First-principles data

[r²SCAN+D3(BJ)] PAsO4 in Pnma, sheet, 1 layer (remark: doubtful): electron effective mass = 1.65 m_e
[r2SCAN meta-GGA] PbSi5C6 in Pm, neutral Si vacancy (site 3 of 5), 24-atom cell (remark: doubtful: the cell, or its vacuum, may be too small for this result): theoretical widest gap near the Fermi level = 0.321 eV, theoretical gap between filled and empty levels = 0.321 eV
[HSE06 hybrid DFT] hexagonal GaVC2 (gallium vanadium carbide) in P63mc, #186, (11-20)-oriented surface, 8.3 Å thick: ionization potential = 4.9 eV
[EAM (force field)] AlCu in P4/mmm, (110) surface, 15.8 Å film: surface energy = 1.4 J/m2
[r²SCAN+D3(BJ)-ATM] monoclinic AlIn3Ga2Te4S4 in Pm, #6 (remark: doubtful): density of states within about 0.4 eV of the Fermi level = 0.119 states/eV per atom
[rev-vdW-DF2] NbMoSe4 in P-6m2, Cl substituting for Se (next to 3 Nb), 1 in 16: density of states within about 0.4 eV of the Fermi level = 0.296 states/eV per atom
[DFT (PBEsol)] orthorhombic HfMoSi (hafnium molybdenum silicide) in Pnma, #62, (100)-oriented surface, 10.4 Å thick: mean distance to the nearest neighbour = 2.552 Å, distance between the film's outermost nuclei = 9.245 Å, shortest distance between two atoms = 2.403 Å
[PBE+D3(BJ)] HfSiTe in P4/nmm, I substituting for Te, 1 in 8: substitution energy = 0.0 eV
[r2SCAN meta-GGA] LiBiBa6N2 in P-6m2: energy of mixing from LiBa3N and BiBa3N in the P63/mmc structure = 51.98 meV/atom
[DFT-LDA] trigonal ordered InSe0.5S0.5 in P3m1, #156, atomically thin sheet, 3-layer stack (remark: doubtful): ionization potential = 6.0 eV
[DFT (PBEsol)] monoclinic Na4RuIrO6 (sodium ruthenium iridium oxide) in C2, #5 (remark: doubtful: it includes the strain energy of another functional's geometry): energy of mixing from Na2IrO3 and Na2RuO3 in the C2/m structure = -10.87 meV/atom
[HSE06@PBE] cubic AlN (aluminum nitride) in F-43m, #216, (110)-oriented surface, 9.3 Å thick: electron affinity = 2.6 eV [measured: AlN (P63mc): electron affinity = 1.9 eV]
[DFT (PBE)] marcasite-type OsP2 in Pnnm, neutral H interstitial, 24-atom cell: largest shift of a host atom = 0.116 Å
[DFT (PBE)] monoclinic intermetallic Fe2Co5 in C2/m, #12: density of states within about 0.2 eV of the Fermi level = 0.969 states/eV per atom, spin polarisation near the Fermi level = -60.14 %, largest spin moment on one atom = 2.462 μB
[PET-OMat-S (machine-learned potential)] tetragonal CoNi2S4 (cobalt nickel sulfide) in I41/amd, #141, Bi_Co, 1 out of 4: substitution energy = 2.3 eV
[DFT (PBEsol)] LaFe4Sb12 in Im-3, Si substituting for Sb, 8.33% Si: net spin moment of the cell = 1.918 μB, largest spin moment on one atom = 0.673 μB
[DFT (PBE)] rhombohedral InAlS3 (indium aluminum sulfide) in R-3, #148, Hg_Al, 1 out of 6: lattice constant a = 6.401 Å, lattice constant c = 17.43 Å, mean distance from the doped site to its 6 nearest neighbours = 2.665 Å, change in volume per atom = 2.662 %
[PBE+D3(BJ)] monoclinic Nb2Mo2Se5Te3 in Pm, #6: density of states within about 0.4 eV of the Fermi level = 0.436 states/eV per atom
[DFT (PBE)] Bi2ScSbSe2Te4, Sb_Bi⁰ (6-fold site) in a sheet, supercell size: 20 atoms: height between the outermost atoms = 7.249 Å, mean outward shift of the defect site's first shell of neighbours = -0.066 Å, largest shift of a host atom = 0.102 Å
[DFT (PBE)] β-Si3N4, Sb_Si, 1 out of 12 (remark: doubtful): net spin moment of the cell = 0.499 μB, largest spin moment on one atom = 0.106 μB
[SevenNet-l3i5 (machine-learned potential)] rhombohedral Ag2TaNbO6 (silver tantalum niobium oxide) in R3, #146: shear modulus (Hill average) = 21.88 GPa, Young's modulus (Hill average) = 62.11 GPa, elastic constant C11 = 185.4 GPa, elastic constant C12 = 111.6 GPa, elastic constant C13 = 93.54 GPa, elastic constant C33 = 187.4 GPa
[PET-OMAD-S (machine-learned potential)] rhombohedral GaAlPSb in R3m, #160, Ga_Al⁰, 28-atom supercell, referenced to the pure elements: formation energy = 0.0 eV
[DFT-LDA] tetragonal PbSn4Se5 (lead tin selenide) in I4/mmm, #139, (100)-oriented surface, 8.5 Å thick: ionization potential = 4.7 eV
[PET-MAD-S 1.6 (machine-learned potential)] rhombohedral ordered Hf0.4Zr0.6N in R-3m, #166: elastic constant C44 = 171.1 GPa, Poisson's ratio (Hill average) = 0.242